Relaxed structures from a DFT study of the reaction Ti(N(CH3)2)2Cl2* → Ti(N(CH3)2)2Cl* + Cl* on Al-terminated Al3Ti(110) precovered with 2.9 CH3CH(CH2)CH3 per nm²

They can include metastable forms and reference structures, such as a clean host or a free molecule. Learned potentials proposed many of the starting structures, and made any amorphous part.

A slab (Al66C16H36Ti18), relaxed in rev-vdW-DF2 with the first 48 atoms held:
136
Lattice="10.842 0 0 -2.7105 12.9145 0 0 0 27.5" pbc="T T F"
Al 1.355 2.152 6
Al 4.066 2.152 6
Al 6.776 2.152 6
Al 9.487 2.152 6
Al -1.355 6.457 6
Al 1.355 6.457 6
Al 4.066 6.457 6
Al 6.776 6.457 6
Al -1.355 10.762 6
Al 1.355 10.762 6
Al 4.066 10.762 6
Al 6.776 10.762 6
Al 0 0 7.355
Ti 2.711 0 7.355
Al 5.421 0 7.355
Ti 8.132 0 7.355
Ti 0 4.305 7.355
Al 2.71 4.305 7.355
Ti 5.421 4.305 7.355
Al 8.132 4.305 7.355
Al 0 8.61 7.355
Ti 2.711 8.61 7.355
Al 5.421 8.61 7.355
Ti 8.131 8.61 7.355
Al 1.355 2.152 8.71
Al 4.066 2.152 8.71
Al 6.776 2.152 8.71
Al 9.487 2.152 8.71
Al -1.355 6.457 8.71
Al 1.355 6.457 8.71
Al 4.066 6.457 8.71
Al 6.776 6.457 8.71
Al -1.355 10.762 8.71
Al 1.355 10.762 8.71
Al 4.066 10.762 8.71
Al 6.776 10.762 8.71
Ti 0 0 10.066
Al 2.711 0 10.066
Ti 5.421 0 10.066
Al 8.132 0 10.066
Al 0 4.305 10.066
Ti 2.71 4.305 10.066
Al 5.421 4.305 10.066
Ti 8.132 4.305 10.066
Ti 0 8.61 10.066
Al 2.711 8.61 10.066
Ti 5.421 8.61 10.066
Al 8.131 8.61 10.066
Al 1.352 10.763 11.335
Al 6.77 10.753 11.325
Al 9.51 2.139 11.409
Al 1.373 2.157 11.355
Al 6.803 2.151 11.37
Al 1.347 6.454 11.373
Al 6.777 6.456 11.358
Al 9.485 6.454 11.406
Al 4.08 2.159 11.484
Al 4.062 6.464 11.491
Al -1.363 10.76 11.483
Al 4.059 10.77 11.501
Ti 2.722 0.004 12.748
Ti 5.449 12.906 12.743
Ti 0.016 4.285 12.769
Ti 5.468 4.3 12.753
Ti 2.671 8.604 12.755
Ti 8.107 8.584 12.752
Al 5.435 0.001 12.981
Al 2.755 4.293 12.984
Al 8.163 4.272 12.956
Al -0.04 8.622 12.986
Al 5.374 8.565 12.991
Al -2.689 12.852 12.952
Al 6.761 10.723 13.921
Al 1.343 10.751 13.937
Al 1.339 2.098 13.975
Al 6.813 2.13 14.007
Al 1.345 6.449 14.002
Al 6.813 6.406 13.979
Al 9.496 2.13 14.063
Al -1.345 6.435 14.056
Al 4.079 2.132 14.334
Al -1.37 10.727 14.33
Al 4.076 6.425 14.382
Al 4.046 10.721 14.361
C 3.73 2.762 16.242
H 4.099 3.798 16.168
H 8.468 8.408 16.23
C 4.384 6.977 16.324
C -1.482 11.044 16.327
C 4.105 11.363 16.297
H 3.374 12.194 16.303
H 2.631 2.845 16.353
H 5.451 7.27 16.39
H 3.817 7.922 16.382
H 5.092 11.846 16.419
H -1.55 12.146 16.402
H 2.169 9.346 16.549
H 7.262 10.562 16.584
H 6.223 1.455 16.677
H 2.18 5.288 16.673
H 3.967 0.05 16.821
H -0.513 10.769 16.784
C 8.225 10.386 17.12
C 8.423 8.875 17.227
H 6.232 3.102 17.36
H 4.524 9.579 17.434
C 4.3 2.092 17.494
C 5.829 2.085 17.496
H 4.564 5.145 17.453
C 4.023 6.105 17.533
C 2.395 9.905 17.473
C 3.83 10.437 17.488
H 1.68 10.741 17.541
C 2.522 5.809 17.583
H 2.613 0.735 17.74
C 3.712 0.695 17.679
H 1.948 6.747 17.669
H -1.471 8.65 17.746
H 7.604 8.398 17.789
H 2.201 9.234 18.326
H 6.233 1.679 18.436
H 3.981 2.701 18.366
H 2.263 5.174 18.445
H 7.874 12.092 18.443
C 8.089 11.015 18.512
H 4.084 0.21 18.595
C 4.481 6.762 18.844
H 5.565 6.958 18.831
C 4.104 11.16 18.815
H 5.129 11.557 18.847
H 3.411 12.006 18.946
H 3.967 7.723 19.003
H 7.285 10.538 19.094
H -1.811 10.895 19.075
H 4.263 6.115 19.709
H 3.973 10.481 19.674
